Simulation summary

Ta4TiTl3 (space group Cmmm) was studied in GGA-PBEsol, where its DOS near E_F (about ±0.4 eV) equals 0.732 states/eV per atom.
Within r²SCAN, In_Pd (6-fold site) in La6Pd13Zn4 (space group Im-3m) (1/26 substitution) is found to have a DOS near E_F (about ±0.4 eV) of 0.367 states/eV per atom.
V_Zn^0 (next to 4 Sc, 3 Zn and 4 Zr) in Sc2Zr3Zn2 (space group R3m) (28 atoms/cell) was studied in HSE06, where its DOS near E_F (about ±0.4 eV) equals 0.551 states/eV per atom.
NbVCu2Ge4 (space group P4mm) was studied in GGA-PBEsol, where its DOS near E_F (about ±0.4 eV) equals 0.318 states/eV per atom.
Pb substituting for Tl in PdAgTl2Cl6 (space group Fm-3m) (1 in 8) was studied in HSE06, where its DOS near E_F (about ±0.4 eV) equals 0.238 states/eV per atom.
Within r²SCAN, CuInSn2 (space group P4/mmm) is found to have a DOS near E_F (about ±0.4 eV) of 0.388 states/eV per atom.
CaF2-type cobalt disilicide was studied in GGA-PBEsol, where its DOS near E_F (about ±0.4 eV) equals 0.372 states/eV per atom.
Mg substituting for Cu in theta-Al2Cu (space group I4/mcm) (12.5% Mg) was studied in HSE06 (remark: doubtful: the k-mesh, or the interpolation on it, may be too coarse), where its DOS near E_F (about ±0.4 eV) equals 0.285 states/eV per atom.